formula & symmetry & functional & volume [Å³/atom] \\
\hline
Pd$_3$Au$_3$InSb & Pm & HSE06 & 17.4 \\